First-principles data

With optB86b-vdW, we obtain for the point defect Sc_Ni in B2 NiAl (1 in 16) a density of states within about 0.4 eV of the Fermi energy of 0.496 states/eV per atom.

With DFT-LDA, we obtain for a neutral C interstitial in NiHfP2 [P4/nmm] (32-atom cell) (remark: doubtful: the average over energy may be far from the value at the Fermi level itself, and can even change the other way) a density of states within about 0.4 eV of the Fermi energy of 0.407 states/eV per atom.

With r2SCAN meta-GGA, we obtain for zirconium titanium cobalt silicide (ZrTi₅Co₄Si₆) [Amm2, no. 38] a density of states within about 0.4 eV of the Fermi energy of 0.729 states/eV per atom and a mixing enthalpy with respect to Cmcm Zr₃Co₂Si₃ and Cmcm Ti₃Co₂Si₃ of 7.135 meV per atom.

With r2SCAN meta-GGA, we obtain for S substituting for B in Zr2B [R-3m] (1 in 8) a density of states within about 0.4 eV of the Fermi energy of 0.673 states/eV per atom.

With HSE06 hybrid DFT, we obtain for Sr₆AgIn intermetallic [C2/m, no. 12] a density of states within about 0.4 eV of the Fermi energy of 0.800 states/eV per atom.

With HSE06 hybrid DFT, we obtain for Sc substituting for Mo in α-MoB2 [P6/mmm] (1 in 8) a density of states within about 0.4 eV of the Fermi energy of 0.340 states/eV per atom.

Calculations on titanium tungsten palladium germanide (Ti₂WPd₃Ge₃) [Amm2, no. 38] with AM05 yield a density of states within about 0.4 eV of the Fermi energy of 0.752 states/eV per atom.

With DFT-LDA, we obtain for Sn₂GeSe₄ [C2/m, no. 12] a density of states within about 0.4 eV of the Fermi energy of 0.334 states/eV per atom, an arithmetic mean of the Voigt and Reuss shear moduli of 18.67 GPa, a polycrystalline Young's modulus (Hill) of 49.88 GPa, a largest normal-mode wavenumber at the simulation cell's Brillouin-zone center of 206.2 1/cm, a Poisson's ratio ν_H in the Hill approximation of 0.336 and a v_L (polycrystal) of 3.551 km/s.

With SOGGA, we obtain for Bi substituting for Si (site 4 of 4) in Ti4RuNi3Si4 [Pm] (1 in 8) a density of states within about 0.4 eV of the Fermi energy of 0.678 states/eV per atom.

Calculations on TaPt₉Ga₂ intermetallic [P4/mmm, no. 123] with v2-sregTM yield a density of states within about 0.4 eV of the Fermi energy of 0.422 states/eV per atom.

Calculations on the point defect Si_Ga (next to 1 Fe and 10 Ga) in MnFeGa₁₂ intermetallic [Amm2, no. 38] (1 in 24) with DFT-LDA (remark: doubtful: the cells may differ in a second way, such as a distortion that only some of them made, so their differences needn't come from the stated change) yield a density of states within about 0.4 eV of the Fermi energy of 0.392 states/eV per atom.

Calculations on Hf5ZrTi2N4 [P1] with WC yield a density of states within about 0.4 eV of the Fermi energy of 0.476 states/eV per atom.

With r2SCAN meta-GGA, we obtain for strontium gallium oxide (Sr₃GaO) [Pm3̄m, no. 221] a density of states within about 0.4 eV of the Fermi energy of 0.649 states/eV per atom.

Calculations on a neutral Rh vacancy in V6RhGa [Pm-3] (32-atom cell) with HISS yield a density of states within about 0.4 eV of the Fermi energy of 0.753 states/eV per atom.

Calculations on In substituting for Ga in FePt9Ga2 [P4/mmm] (1 in 8) with r2SCAN meta-GGA (remark: not the ground state) yield a density of states within about 0.4 eV of the Fermi energy of 0.599 states/eV per atom, a spin polarization ratio near the Fermi energy of 5.10 %, a net spin magnetization integrated over the cell of 20.68 Bohr magnetons and a maximum spin magnetic moment on a single atom of 3.656 Bohr magnetons.

With DFT (PBEsol), we obtain for the point defect Ca_Au× in CaAuAl intermetallic [Pnma, no. 62] (24-atom cell) a density of states within about 0.4 eV of the Fermi energy of 0.500 states/eV per atom.